Simulation summary

r²SCAN+rVV10 run on a free-standing (101) film of 8 cation layers cut from polar orthorhombic (Pca21) Hf0.5Zr0.5O2, polar axis c, Hf and Zr in alternate planes, at -1.5% biaxial strain, bare, faces named by its polarization as cut (remark: not checked against measurements; the film left that phase as it relaxed, and what it became depends on the search) finished: avg. O bond length (O CN = 2, positive polar face) = 2.02 Å, mean Bader charge qB of μ_2-O at the surface on the positive side of the polarization = -1.26 e, avg. O bond length (O CN = 3, positive polar face) = 2.10 Å, mean Bader charge qB of μ_3-O at the surface on the positive side of the polarization = -1.31 e